DFT results

Within r2SCAN + T-matrix and Boltzmann transport, a substitutional strontium impurity at the silicon site (Sr_Si) in beta-silicon nitride (No. 176) (orientationally averaged, 1×10²⁰ cm⁻³ defects in the -2 charge state, Sr displaced on relaxation into an interstitial–vacancy-like pair, without phonon–carrier scattering) (remark: this method missed its lab check on dopants that give free carriers; the defect's scattering is probably a little low; this method makes the pure crystal's conductivity far too high; a defect's relative effect may be much too large) is found to have a reduction of the lattice thermal conductivity at 300 K of 69 %.

An ordered monolayer of the aminosilane C10H17NSi (O-H* + R-SiMe2(NMe2) → O-SiMe2R* + HNMe2, R = phenyl) on hydroxylated rutile SnO2(110), with 4.7 terminal OH and 4.7 bridging OH per nm² was studied in r2SCAN+rVV10 on rev-vdW-DF2 geometries (remark: this kind of calculation missed its lab check; sensitive to the slab's thickness), where its packing density with the lowest energy per molecule (out of 2.33 and 3.11) equals 2.33 molecules/nm².

the reaction CH2CCH2* + O* → CH2CCH* + OH* on Pt(111) was studied in r2SCAN+rVV10//rev-vdW-DF2 (remark: not checked against measurements), where its reaction energy (each species adsorbed separately) equals 0.07 eV.

A zinc–yttrium defect pair (Zn_Al–Y_Al) in sapphire (alumina) (ground-state configuration in each charge state) was studied in HSE06 (remark: not checked against measurements), where its relaxation volume (charge -1, Fermi level at the valence band top) equals 19.5 Å³, its relaxation volume (charge -1, Fermi level at the conduction band bottom) equals 11.3 Å³, its slope of the formation energy with tensile biaxial strain in the (001) plane (charge -1, Fermi level at the valence band top) equals -642 meV/%, its slope of the formation energy with tensile strain under uniaxial stress along [100] (charge -1, Fermi level at the valence band top, minimum over orientations) equals -244 meV/% and its slope of the formation energy with tensile strain under uniaxial stress along [100] (charge -1, Fermi level at the valence band top, maximum over orientations) equals -204 meV/%.

Within DD-r2SCAN + one-dimensional multiphonon theory with HSE06 coupling, an oxygen–gold defect pair (O_i–Au_Si) in silicon (total spin moment of 1 μB in the 0 charge state and 0 μB in the -1 charge state) (remark: other routes probably dominate; such values missed their lab check badly, and real capture can be far faster) is found to have a direct multiphonon capture cross-section at 300 K (electron capture at charge 0) of 3.1e-19 cm².

The band of the O-H stretch of hydrogen-bonded OH bonded to Si (the lower in wavenumber of 2 such; one mode per cell) at the reacting site after the step O-H* + SiMe3(OMe) → O-SiMe2(OMe)* + CH4 on α-cristobalite SiO2(101) with 4.9 single silanols per nm² (1.6 nm² cell) was studied in r2SCAN+rVV10 (remark: such values missed their lab check in r2SCAN+rVV10; the product may have lower forms; rough for a hydrogen-bonded group), where its anharmonic wavenumber (Morse estimate) equals 3182 cm-1.

The reaction Zr* + 4 F* + 4 Hacac(g) → Zr vacancy + Zr(acac)4(g) + 4 HF(g) at a top Zr atom (originally bonded to 6 F) on glassy ZrF4 (1.39 nm^2 surface supercell) was studied in HSE06-D3(BJ)//r2SCAN+rVV10 (remark: r2SCAN+rVV10 missed its lab check on which materials etch; one site of one small amorphous model), where its overall reaction energy per atom removed equals 2.91 eV.

the second saddle point on the pathway for aqueous-phase Si–N cleavage by HF in a Si(OH)3–NHSiH3 cluster representing silicon nitride (4 further explicit waters, etchant at 1 mol/L, associative path; at this point: Si-N breaks) was studied in B3LYP-D4/C-PCM, where its Si-N distance (bond to the leaving group) equals 2.694 Å and its magnitude of the imaginary frequency equals 77 cm-1.

Within rev-vdW-DF2, the adjacent Nb_W–C_S complex in free-standing monolayer 2H-WS2 (remark: such values missed their lab check) is found to have a transition level above valence band (-1/-2) of 2.30 eV, a transition level below conduction band (-1/-2) of -0.44 eV and a transition level relative to the vacuum level (-1/-2) of -3.63 eV.

Within r2SCAN+rVV10, the band of the O-H stretch of hydrogen-bonded OH bonded to two Hf (the lower in wavenumber of 2 such; one mode per cell) at the reacting site after the step N-H* + MoO2Cl2 → N-MoO2Cl* + HCl on aminated monoclinic HfO2(001) with 3.8 bridging NH2 and 3.8 bridging OH per nm² (supercell cross-section 1.1 nm²) (remark: such values missed their lab check in r2SCAN+rVV10; the product may have lower forms) is found to have a harmonic wavenumber of 2834 cm-1 and a harmonic wavenumber with D in place of H of 2070 cm-1.

Within r2SCAN + transition-state theory with a kT/h prefactor, •C(C)_3 defect near the interface of SiO2 on diamond(111) (0.7 Å into the diamond from interface 2, total charge 0, reaction: C• + H2 → C-H + H) (remark: one path at one site in one model; not checked against measurements) is found to have a log10 of the zero-point-corrected forward rate per second (at 125 °C) of 7.7, a log10 of the zero-point-corrected forward rate per second (at 400 °C) of 10.1, a log10 of the zero-point-corrected reverse rate per second (at 125 °C) of 8.3 and a log10 of the zero-point-corrected reverse rate per second (at 400 °C) of 10.4.

Within ωB97M-V/SMD//B3LYP-D4, the transition state in the aqueous cleavage of the Ti-O bond of Ti(OH)F2-OTi(OH)3 (a cluster model of TiO2) by acid hydrolysis with H3O⁺ (3 further explicit waters, etchant at 1 mol/L, hydrolysis; at this point: Ti-O breaks) is found to have a Ti-O Wiberg bond order (bond to the leaving group) of 0.03, an intrinsic atomic orbital charge on the central Ti of 1.61 e and an intrinsic atomic orbital charge on the leaving O of -0.73 e.

An O atom (bonded to 1 In and 2 Ga; 2.35 Å from the defect) at an O vacancy (charge 0; the missing O was bonded to 3 Ga; nearest metals Ga at 1.5 Å, Ga at 1.6 Å, Ga at 2.3 Å, In at 3.5 Å and Ga at 3.7 Å) in non-crystalline In-Ga oxide of metal composition In:Ga = 1:5 was studied in r2SCAN (remark: not checked against measurements; a learned potential made the glass; with the core hole its sign may differ), where its initial-state O 1s binding-energy shift (relative to its element's mean in the defect-free film) equals 0.22 eV and its initial-state O 1s binding-energy shift (relative to the same atom without the defect) equals 0.31 eV.

Within DD-r2SCAN, Hf on In's site next to W on In's site in InGaZnO4 (P2/m) (with its cations ordered, on the In site with 6 O neighbours at a mean 2.19 Å and the In site with 6 O neighbours at a mean 2.19 Å, net spin 1 μB at charge +3 and 2 μB at charge +2, in a metastable form at charge +3) (remark: the pair isn't bound at some charges; from an extrapolated curve; such barriers missed their lab check, and real ones can be far lower) is found to have a classical capture barrier from the configuration-coordinate curves (electron capture at charge +3) of 0.04 eV.

An In atom (bonded to 6 O; 3.06 Å from the defect) at interstitial H (charge -1; as H on metal; nearest metals In at 1.8 Å, In at 2.6 Å, In at 2.9 Å, In at 3.0 Å and In at 3.1 Å) in amorphous In-Ga-Zn-O (In:Ga:Zn = 10:1:1) was studied in r2SCAN (remark: such values missed their lab check, which had only other elements; a learned potential made the glass; the structure isn't a minimum in HSE06; usually not the lowest form at this charge), where its quadrupole coupling C_Q of ¹¹⁵In equals 360 MHz and its field-gradient asymmetry η equals 0.88.

Within optB88-vdW//rev-vdW-DF2, NbCl5 adsorbed on a silicon-terminated NbSi2(10-12) slab precovered with 9.8 hydrogen atoms per nm² (cell cross-section 1.53 nm^2) (remark: the same calculation in rev-vdW-DF2 missed its lab check on clean surfaces; the surface itself rearranges; the layer rearranges into a higher form than its reference, and a lower one may exist; it may split as it lands) is found to have a change in adsorption energy from the clean surface (positive if weaker) of 0.98 eV.

A hydrogen–beryllium defect pair (H_i–Be_C) in carbon (No. 227) (charge 0, spin 1/2, about Cs symmetry, nucleus: C with 3 C at 1.50 to 1.52 Å and 1 Be at 1.58 Å, 2.74 Å from the atom with the most spin, mean of 2 alike) was studied in DD-PBE0 on HSE06 geometries (remark: probably depends on the cell's size), where its isotropic ¹³C hyperfine coupling a equals 5.23 MHz, its axial ¹³C hyperfine coupling b (A∥ = a + 2b) equals 5.80 MHz and its net spin on the atom (in its Voronoi cell) equals 0.040 electrons.

In_3 on bare Ge(100)-p(2×2) with tilted (buckled) dimers (most stable structure located, not reacted with the substrate) was studied in PBEsol (remark: the same calculation in r2SCAN+rVV10 missed its lab check; may include a change of the surface itself), where its binding energy per atom against isolated adatoms (positive if bound) equals 0.23 eV, its energy to detach one atom as an isolated adatom equals 0.20 eV and its binding energy per atom against free atoms (positive if bound) equals 2.81 eV.

the reaction Si2Cl6* → SiCl2SiCl3* + Cl* on Si-terminated Mo3Si(110) precovered with 7.4 Cl per nm² (1.35 nm² cell) was studied in harmonic transition-state theory on r2SCAN+rVV10//rev-vdW-DF2 (remark: the same calculation in rev-vdW-DF2 missed its lab check on clean surfaces' barriers; the barrier may be too high, as the path starts above the reactants' lowest state; the layer rearranges into a higher form than its reference, and a lower one may exist; may be too fast, as any rise to the separated fragments isn't counted), where its log10 of the forward rate constant in s⁻¹ (200 °C) equals -13.4, its log10 of the forward rate constant in s⁻¹ (300 °C) equals -9.1, its log10 of the forward rate constant in s⁻¹ (400 °C) equals -6.0 and its log10 of the reaction probability per collision from the gas (300 °C, if the layer doesn't block it) equals -22.1.

Within r2SCAN, an O atom (bonded to 1 In and 2 Ga; 2.46 Å from the defect) at interstitial H (charge -1; as H on metal; nearest metals In at 1.7 Å, Ga at 2.4 Å, Ga at 2.9 Å, In at 2.9 Å and In at 3.2 Å) in amorphous In-Ga-Zn oxide (In:Ga:Zn = 3:1:1) (remark: not checked against measurements; a learned potential made the glass; usually not the lowest form at this charge; without the cell's charged background, about 0.2 eV higher per unit of positive charge; with the core hole its sign may differ) is found to have an initial-state O 1s binding-energy shift (relative to its element's mean in the defect-free film) of 0.34 eV and an initial-state O 1s binding-energy shift (relative to the same atom without the defect) of 0.32 eV.

Within transition-state theory on r2SCAN+rVV10, a single Zn adatom on Al(100) (remark: this method missed its lab check on barriers; the prefactor is assumed, and may be tenfold off) is found to have a rate per path of exchange with a surface atom (25 °C) of 660000 s⁻¹, a rate per path of exchange with a surface atom (100 °C) of 1.7e+07 s⁻¹, a rate per path of exchange with a surface atom (250 °C) of 6.8e+08 s⁻¹ and a rate per path of exchange with a surface atom (400 °C) of 5.3e+09 s⁻¹.

A lithium–aluminum defect pair (Li_Ga–Al_Ga) in β-gallium oxide (charge 0, spin 1, on the Ga site with 4 O at a mean 1.84 Å and the Ga site with 6 O at a mean 2.00 Å, about C1 symmetry, nucleus: O with 3 Ga at 1.85 to 2.00 Å, 2.49 Å from the atom with the most spin) was studied in HSE06, where its principal ¹⁷O hyperfine value (smallest in size) equals -5.12 MHz, its principal ¹⁷O hyperfine value (middle in size) equals -5.22 MHz, its principal ¹⁷O hyperfine value (largest in size) equals -39.0 MHz and its core-polarization part of the isotropic ¹⁷O hyperfine coupling equals 9.52 MHz.

An O atom (bonded to 2 In and 1 Zn; 3.85 Å from the defect) at an O vacancy holding one H (charge -1; as H on metal; the missing O was bonded to 4 In; nearest metals In at 1.8 Å, In at 1.9 Å, In at 2.1 Å, In at 2.8 Å and Ga at 3.7 Å) in amorphous In-Ga-Zn-O (In:Ga:Zn = 5:1:3) was studied in r2SCAN (remark: not checked against measurements; a learned potential made the glass; it may ionize in a larger cell; metals trap two of the electrons, and in HSE06 such forms are almost never as stable as charge +1; without the cell's charged background, about 0.2 eV higher per unit of positive charge; with the core hole its sign may differ), where its initial-state O 1s binding-energy shift (relative to its element's mean in the defect-free film) equals -0.72 eV and its initial-state O 1s binding-energy shift (relative to the same atom without the defect) equals -0.04 eV.

copper dialuminide (No. 140) (C16-type, sheared along [001] on the (110) plane, remaining stresses relaxed to zero) was studied in r2SCAN (remark: the structure may change to another form before the highest stress; past the first instability in r2SCAN), where its distance between the Al-Al neighbours that the load stretches most (at 38.5% shear strain) equals 3.688 Å.